Computed values

baddeleyite-type HfO₂, Ca_{Hf}–Cuᵢ, charge +2, spin 1/2, about C1 symmetry, nucleus: Hf with 7 O at 2.04 to 2.23 Å, 2.1 Å from the atom with the most spin; PBEsol on HSE06 geometries; net spin on the atom (in its Voronoi cell): -0.005 electrons
m-ZrO₂, Cl_{O}–Sc_{Zr}, charge -1, spin 1/2, on the O site with 3 Zr at a mean 2.09 Å, about C1 symmetry, nucleus: Zr with 7 O at 2.05 to 2.30 Å, 5.6 Å from the atom with the most spin; hybrid DFT (HSE06); net spin on the atom (in its Voronoi cell): 0.005 electrons; net s spin on the atom (in its PAW sphere): 0.001 electrons; net d spin on the atom (in its PAW sphere): 0.004 electrons
4H-SiC (space group P6₃mc), P substitutional on Si paired with a vanadium substitutional on Si, 4H polytype, charge 0, spin 1, on the quasi-cubic site of Si and the quasi-cubic site of Si, about C1 symmetry, nucleus: P with 4 C at 1.76 to 1.83 Å, part of the defect, 3.11 Å from the atom with the most spin; hybrid DFT (HSE06); net spin on the atom (in its Voronoi cell): 0.010 electrons; net s spin on the atom (in its PAW sphere): 0.004 electrons; net p spin on the atom (in its PAW sphere): 0.007 electrons; net d spin on the atom (in its PAW sphere): -0.001 electrons
Si-I, Cl_{Si} center, charge 0, spin 1/2, about C1 symmetry, nucleus: Si with 4 Si at 2.35 to 2.36 Å, 3.63 Å from the atom with the most spin; hybrid DFT (HSE06) (remark: may be spin-contaminated); net spin on the atom (in its Voronoi cell): 0.035 electrons; net s spin on the atom (in its PAW sphere): 0.005 electrons; net p spin on the atom (in its PAW sphere): 0.008 electrons; net d spin on the atom (in its PAW sphere): 0.002 electrons
ordered Hf₀.₅Zr₀.₅O₂ (space group Pc), C_{O}–F_{O}, polar orthorhombic phase, Hf and Zr in alternate (001) planes, charge -2, spin 1/2, on the O site with 1 Hf and 2 Zr at a mean 2.11 Å and the O site with 2 Hf and 2 Zr at a mean 2.19 Å, about C1 symmetry, nucleus: Hf with 7 O at 2.03 to 2.26 Å, 3.38 Å from the atom with the most spin; DD-PBE0 on HSE06 geometries; net spin on the atom (in its Voronoi cell): 0.020 electrons
zinc-blende GaP (space group F4̄3m), Sn_{P} center, charge +1, spin 1, about C3v symmetry, nucleus: Ga with 3 P at 2.32 to 2.34 Å and 1 Sn at 2.64 Å, 2.64 Å from the atom with the most spin, mean of 3 alike; DD-PBE0 on HSE06 geometries (remark: the ground state is unsure); net spin on the atom (in its Voronoi cell): 0.136 electrons
alpha-quartz SiO2 (space group P3221), S on O's site next to Sn on Si's site, charge +3, spin 1/2, about C1 symmetry, nucleus: Sn with 3 O at 1.91 to 2.24 Å and 1 Si at 2.62 Å, part of the defect, 3.54 Å from the atom with the most spin; r2SCAN on HSE06 geometries; net spin on the atom (in its Voronoi cell): 0.001 electrons
α-Al2O3 (space group R-3c), La on Al's site next to Zn on Al's site, charge 0, spin 1/2, about C1 symmetry, nucleus: La with 10 O at 2.14 to 3.00 Å, part of the defect, 4.12 Å from the atom with the most spin; PBEsol on HSE06 geometries; net spin on the atom (in its Voronoi cell): 0.036 electrons
zinc-blende Si₀.₅Ge₀.₅ (space group F4̄3m), P_{Ge}–P_{Si}, an ordered alloy, charge +1, spin 1/2, about C3v symmetry, nucleus: Ge with 4 Si at 2.40 Å, 5.98 Å from the atom with the most spin, mean of 3 alike; DD-PBE0 on HSE06 geometries; net spin on the atom (in its Voronoi cell): 0.012 electrons
zinc-blende GaAs (space group F4̄3m), O_{As}–Se_{As}, charge +1, spin 1/2, about Cs symmetry, nucleus: As with 4 Ga at 2.43 to 2.46 Å, 6.32 Å from the atom with the most spin; PBEsol on HSE06 geometries (remark: this charge is never the stable one); net spin on the atom (in its Voronoi cell): 0.013 electrons
Ge-I, Nb_{Ge} center, at the measured lattice, charge -1, spin 1, about Td symmetry, nucleus: Ge with 4 Ge at 2.44 to 2.45 Å, 4.04 Å from the atom with the most spin, mean of 12 alike; PBEsol on HSE06 geometries; net spin on the atom (in its Voronoi cell): 0.015 electrons
bixbyite Y₂O₃, Ti_{Y} center, charge +2, spin 1/2, on the Y site with 6 O at a mean 2.28 Å, about C1 symmetry, nucleus: Y with 6 O at 2.21 to 2.40 Å, 2.25 Å from the atom with the most spin; r2SCAN on HSE06 geometries; net spin on the atom (in its Voronoi cell): -0.013 electrons
hafnon (HfSiO₄), N_{O}–Y_{Hf}, charge 0, spin 1, about Cs symmetry, nucleus: Y with 7 O at 2.19 to 2.38 Å and 1 N at 2.68 Å, part of the defect, 2.68 Å from the atom with the most spin; PBEsol on HSE06 geometries; net spin on the atom (in its Voronoi cell): 0.015 electrons